Calculated properties

We ran DD-r²SCAN on interstitial Mn in diamond cubic Si in Fd-3m (in its lowest form at each charge) and found that its ΔV_rel (q = +1, EF = EV) is 6.5 Å3, its relaxation volume for q = +1, EF at the CBM is 3.7 Å3, its change in formation energy per unit tensile biaxial strain in the (001) plane for charge state +1 with the Fermi level at the valence band maximum is -51 meV/%, its rate of change of the formation energy with uniaxial-stress tensile strain along [110], q = +1, Fermi energy at the valence band edge, lowest value over orientations is -27 meV/% and its strain coefficient of the formation energy (tension positive) for uniaxial loading along [110] with free lateral relaxation, most positive over orientations, charge +1, Fermi level at EV is -21 meV/%.
We ran r²SCAN on HSE06 geometries on C on O's site in monoclinic ZrO2 in P21/c (charge +3, spin 1/2, on the O site with 3 Zr at a mean 2.09 Å, about C1 symmetry, nucleus: O with 4 Zr at 2.14 to 2.32 Å, 2.56 Å from the atom with the most spin) (remark: in a test radical the isotropic part was over 25% off the all-electron value) and found that its isotropic hyperfine interaction with the oxygen-17 nucleus is -12.9 MHz and its oxygen-17 anisotropic hyperfine constant b, defined by A∥ = a + 2b is -3.02 MHz.
When the oxidation in water of the germanium–hydrogen bond of Ge(GeH3)2F-H, a cluster representing germanium, by H2O2 (3 further explicit waters, etchant at 1 mol/L, multistep oxidation) is calculated with ωB97M-V/SMD//B3LYP-D4 (remark: this method missed its lab check; in ωB97M-V/SMD it lies below a neighboring minimum, so is no barrier from that side), the free energy of activation from the separated reactants to the first transition state at 25 °C (Ge–O bond formation with 2 hydrogen transfers) is 66.6 kJ/mol.
We ran r²SCAN+rVV10//rev-vdW-DF2 on MoBr2/Mo(110) (remark: the same calculation in rev-vdW-DF2 missed its lab check) and found that its formation energy w.r.t. Mo(s) + HBr(g) + H2(g) is -3.44 eV.
We ran rev-vdW-DF2//r²SCAN+rVV10 on the reaction aniline → NHPh* + H* (by N-H scission, opening one of the surface's Si-N bonds) on a-Si2N2O with NH2, OH and NH surface densities of 1.7, 3.4 and 3.4 nm⁻² (1.18 nm² cell) (remark: r2SCAN+rVV10 missed its lab check on barriers; its edge-sharing tetrahedra may be unusually reactive; one patch of a glass that a learned potential made; the slab has a lower form) and found that its energy barrier with respect to the adsorbed state is 1.58 eV and its transition-state energy relative to the separated reactants is 0.83 eV.
When a free-standing (0001) film of 10 cation layers cut from layered hexagonal (P63/mmc) GaN (indexed on a 3.3 × 3.3 × 4.7 Å cell, bare) is calculated with r²SCAN+rVV10 (remark: not checked against measurements; the k-mesh can miss a band edge), the bulk-referenced electron affinity (average of the two surfaces) is 3.16 eV.
We ran HSE06 on r²SCAN geometries on an O atom (neighbours Zn at 1.87 Å (which has 3 O), Zn at 1.93 Å (3 O), Zn at 2.00 Å (4 O); 3.11 Å from the defect) at an O vacancy (charge +1; the missing O was bonded to 4 Zn; nearest metals Zn at 1.9 Å, Zn at 1.9 Å, Zn at 2.0 Å, Zn at 2.1 Å and Zn at 3.5 Å) in non-crystalline In-Zn oxide of metal composition In:Zn = 1:5 (remark: not checked against measurements; a learned potential made the glass; it may ionize in a larger cell; this form is never the stable one in HSE06) and found that its Fermi contact coupling A_iso of ¹⁷O is -60.2 MHz, its ¹⁷O hyperfine coupling Axx (smallest-magnitude principal value) is -49.0 MHz, its principal value of A(¹⁷O) with the second-largest magnitude is -49.8 MHz and its largest-magnitude principal component of the oxygen-17 hyperfine interaction is -81.7 MHz.
We ran r²SCAN+rVV10 on TiO2 in the rutile structure ((001) film clamped to the lattice of IrO2, space group P42/mnm, the ideal rutile cell's axes a ≤ b) (remark: not checked against measurements) and found that its unit cell parameter a is 4.474 Å, its unit cell parameter b is 4.474 Å, its c-axis lattice constant is 3.002 Å and its formula-unit volume is 30.04 Å3.
When the gas-phase dissociative ionization e⁻ + PH(tBu) → P(tBu) + H⁺ + 2 e⁻ is calculated with B2GP-PLYP-D3(BJ)//ωB97X-D3(BJ) (remark: not checked against measurements), the thermochemical reaction threshold ΔE(0 K) is 16.73 eV.
When Ti(NMe2)4 adsorbed on β-Si3N4(0001) with 6.0 OH and 6.0 NH per nm² (coverage 0.67 per nm², intact) is calculated with r²SCAN+rVV10 (remark: not checked against measurements; the surface is metastable, as it has a lower form; at best metastable, as a reacted form is lower in r2SCAN+rVV10), the adsorption energy (negative if bound) is -0.96 eV.
When an Ir-on-In substitution in zincblende InP in F-43m, no. 216 (net spin 0 μB at charge +2 and 1 μB at charge +1) is calculated with DD-r²SCAN (remark: such values missed their lab check), the emission bandwidth at 0 K for electron capture by a center of charge +2 is 0.14 eV and the free-to-bound emission linewidth at 0 K (hole capture in charge state +1) is 0.13 eV.
We ran r²SCAN on the O vacancy adjacent to H in an interstitial position in ordered Hf0.5Zr0.5O2 in Pc, no. 7 (polar orthorhombic phase, Hf and Zr in alternate (001) planes, charge -1, on the O site with 2 Hf at 2.13 to 2.25 Å and 2 Zr at 2.13 to 2.26 Å) (remark: such values missed their lab check) and found that its O 1s EB(defective) − EB(pristine) in the initial-state picture for an atom 2.4 Å from the defect centre is -0.12 eV, its initial-state O 1s core-level binding-energy shift relative to the perfect crystal (single atom 2.5 Å from the defect center, lower value of the 2 inequivalent sites at that distance) is -0.21 eV, its initial-state O 1s core-level shift (CLS, binding-energy scale) from pristine bulk for one atom in the shell 2.5 Å from the defect center, higher in value of the shell's 2 site classes is -0.10 eV, its O 1s EB(defective) − EB(pristine) in the initial-state picture for an atom 2.7 Å from the defect centre is -0.21 eV, its initial-state O 1s core-level binding-energy shift relative to the perfect crystal (single atom 2.8 Å from the defect center, lower value of the 2 inequivalent sites at that distance) is -0.06 eV and its initial-state O 1s core-level shift (CLS, binding-energy scale) from pristine bulk for one atom in the shell 2.8 Å from the defect center, higher in value of the shell's 2 site classes is 0.04 eV.
When migration of the H interstitial in Mo3 Si1 in Pm-3n, no. 223 (at the highest saddle for diffusion in three dimensions, H next to 1 Si and 2 Mo) is calculated with r²SCAN, the partial charge on hydrogen from Bader analysis is -0.61 e and the H Bader volume is 3.8 Å3.
We ran ωB97M-V//PBE0-D3(BJ) on the gas-phase reaction PCl2(NH2) → PCl2 + NH2 (remark: not checked against measurements) and found that its bond-breaking enthalpy at 298 K is 345.0 kJ/mol, its ΔrG (298 K, 1 bar) is 299 kJ/mol, its ΔrG (500 K, 1 bar) is 267 kJ/mol and its ΔrG (700 K, 1 bar) is 236 kJ/mol.
When Lu3Pd2Ga9 in Immm (r2SCAN structure, axes a < b < c) is calculated with r²SCAN+SOC, the ρ₀λ product along a (constant mean free path approximation) is 30.8 ×10⁻¹⁶ Ω m², the ρλ along the b axis at constant λ is 36.3 ×10⁻¹⁶ Ω m², the ρλ along the c axis at constant λ is 43.4 ×10⁻¹⁶ Ω m² and the ratio λ/⟨σ⟩ of mean free path to direction-averaged conductivity (constant λ) is 36.1 ×10⁻¹⁶ Ω m².
When a Cu-on-Al substitution in zincblende AlSb (charge -2, no free-carrier scattering, 1e20 defects/cm³) is calculated with r²SCAN + T-matrix and Boltzmann transport (remark: this method missed its lab check on dopants that give free carriers; the defect's scattering is probably a little low), the κL reduction at 300 K is 43 % and the increase in inverse thermal conductivity at 300 K is 12 m K/kW.
When P21/c Hf0.5Zr0.5O2 with 6.25% of the cations replaced by Sn (clamped to the polar phase's (001) plane at +2% biaxial strain, in its own lowest orientation, one quasi-random Hf15Zr15Sn2O64 cell) is calculated with GGA-PBEsol (remark: not checked against measurements), the mean static relative permittivity at constant strain is 19.2, the strain-clamped static permittivity along the film normal, with both the long axis and the twofold axis in the plane of the film is 22.0, the average high-frequency dielectric constant ε∞ is 5.10, the lowest eigenvalue of the clamped static dielectric tensor is 16.1, the intermediate principal component of the static permittivity tensor (clamped) is 19.5 and the largest principal static dielectric constant at fixed strain is 22.1.
We ran B3LYP-D4/C-PCM on the first intermediate in Si–O bond rupture by aqueous HF2⁻ attack on a Si(OH)F2–OSi(OH)3 cluster representing SiO2 (3 further explicit waters, etchant at 1 mol/L, associative path; at this point: adduct) and found that its Si–O distance to the leaving group is 1.652 Å.
When a free pair of neutral oxygen and manganese atoms (lowest electronic state found, relative to the separate atoms) is calculated with scalar-relativistic r²SCAN (remark: not checked against measurements), the interaction potential at an internuclear distance of 0.4 Å is 831.9 eV, the interaction potential at an internuclear distance of 0.45 Å is 597.0 eV, the interaction potential at an internuclear distance of 0.5 Å is 423.4 eV, the interaction potential at an internuclear distance of 0.6 Å is 214.9 eV, the interaction potential at an internuclear distance of 0.7 Å is 113.6 eV and the interaction potential at an internuclear distance of 0.8 Å is 62.56 eV.
When gaseous ReCl3 (name: rhenium trichloride) is calculated with binary-encounter-Bethe (BEB) theory on Hartree-Fock orbitals with an ωB97M-V threshold (remark: not checked against measurements; Hartree-Fock's electronic state may differ from DFT's), the maximum total EI cross section is 13.4 Å² and the electron energy at the peak of the ionisation cross section is 72 eV.
We ran r²SCAN+rVV10 on the etch step (*O)GeF3 + HF(g) → *OH + GeF4(g) (HF breaking the last Ge-O back bond; once the site has reacted with 2 HF; Ge in place of the reacting Si atom; the site also has a dative bond to *OH) on α-cristobalite SiO2(101) at a single-silanol coverage of 4.9 groups/nm² (1.63 nm² cell) (remark: the reference surface relaxed to a lower form; the saddle covers only part of the step) and found that its ZPE(TS) − ZPE(adsorbed reactant) is -0.07 eV and its zero-point energy difference, transition state minus isolated reactants is 0.02 eV.
We ran PBE0-D3(BJ) on gaseous RhCl(PF3)2 and found that its Rh–Cl distance, centre to ligand is 2.242 Å, its shortest Rh-P distance from center to ligand is 2.078 Å, its maximum Rh-P bond length (center to ligand) is 2.141 Å, its IAO charge on the central Rh is 0.01 e and its Bader charge on the central Rh is 0.11 e.
When Cu replacing Al at the coherent twin interface with (111) twin plane in Al in Fm-3m, no. 225 (relative to its site in the bulk) is calculated with r²SCAN (VASP) (remark: not checked against measurements), the E_site at d = 0.0 Å from the fault center (hexagonal layer) is 0.015 eV, the relative energy of the site with local cubic stacking at a distance of 2.3 Å from the middle of the fault is 0.039 eV, the relative energy of the site with local cubic stacking at a distance of 4.6 Å from the middle of the fault is -0.012 eV and the relative energy of the site with local cubic stacking at a distance of 6.9 Å from the middle of the fault is -0.003 eV.
We ran r²SCAN on Si at the coincidence boundary between Ru (0001) and trigonal α-quartz SiO2 (0001) terminated by O (substituting for Ru 0.4 Å from the interface plane, towards the SiO2, one solute atom per 0.82 nm², matched at 13:4 surface cells, rotated by 13.9°, SiO2 strained by -0.9% and -0.9%) (remark: not checked against measurements; an idealized interface, with no sites tried inside the SiO2; a lower, rearranged form isn't counted; the solute relaxes over 1 Å off that site) and found that its solute binding energy relative to a substitutional site in bulk Ru, negative if bound is -0.94 eV.
We ran r²SCAN + Boltzmann transport on LiIrAl2 in Fm-3m (remark: this method missed its lab check) and found that its phonon-limited electron mean free path at 295 K, calculated as ρλ divided by the phonon-limited resistivity is 8.69 nm and its current-weighted electron mean free path at 295 K is 10.1 nm.
When m-HfO2 (space group P21/c) with uncompensated oxygen vacancies at 1.56% of oxygen sites (clamped to the polar phase's (001) plane at -2% biaxial strain, in its own lowest orientation, Hf32O63 cell) is calculated with HSE06 on r²SCAN+rVV10 geometries (remark: not checked against measurements), the ΔE relative to the polar Pca2_1 film is -50.7 meV per formula unit.
We ran r²SCAN+rVV10 on the reaction InCl3* + CO(g) → InCl3(CO)* at a top In atom (originally bonded to 5 O) on clean bixbyite In2O3(111) (1.78 nm² cell) (remark: not checked against measurements; a state may be metastable; the last uptake includes an O atom's return to its site) and found that its reaction energy of ligand uptake is 0.34 eV.
We ran DFT-LDA on tetragonal (P42/nmc) Hf0.5Zr0.5O2 with Ge on 6.25% of the cation sites (clamped to the polar phase's (111) plane at -2% biaxial strain, in its own lowest orientation, one quasi-random Hf15Zr15Ge2O64 cell) (remark: the same calculation in r2SCAN+rVV10 missed its lab check; the tetragonal cell is distorted, and is tetragonal only on average) and found that its ΔE relative to the polar Pca2_1 film is -32.6 meV per formula unit.
When an O atom (bonded to 1 In and 2 Ga; 3.17 Å from the defect) at interstitial H (charge +1; as a hydroxyl; nearest metals In at 2.5 Å, Zn at 2.5 Å, In at 2.7 Å, In at 2.7 Å and Zn at 2.7 Å) in amorphous InGaZnO_x (In/Ga/Zn molar ratio 1/1/2) is calculated with LAK on r²SCAN geometries (remark: such values missed their lab check; a learned potential made the glass), the ¹⁷O quadrupole coupling C_Q (eQV_zz/h) is 5.20 MHz.
We ran ωB97M-V//ωB97X-D3(BJ) on the gas-phase dissociation GaH3(NCMe)⁺ → GaH2(NCMe) + H⁺ (NCMe: acetonitrile) (remark: not checked against measurements) and found that its ΔE_diss(0 K) is 8.28 eV.
When the gas-phase reaction WI3 → WI2 + I is calculated with RPBE//PBE0-D3(BJ) (remark: not checked against measurements), the ΔHr(T = 298 K) is 274.1 kJ/mol.
We ran r²SCAN+rVV10//rev-vdW-DF2 on CH2CCC adsorbed on Ru(0001) (remark: the same calculation in rev-vdW-DF2 missed its lab check) and found that its formation energy ΔEf with respect to gaseous CH4 and H2 is 4.91 eV.